Crystal & Case & Functional & Remark & Desorption energy of the volatile etch product [eV] \\
\hline
fluorinated α-Al2O3(0001), with 15.3 F per nm² & reaction Al(acac)3* → Al vacancy + Al(acac)3(g) at a top Al atom (originally bonded to 3 O and 3 F), 1.37 nm² cell & rev-vdW-DF2//r2SCAN+rVV10 & not checked against measurements; a state may be metastable & 1.01 \\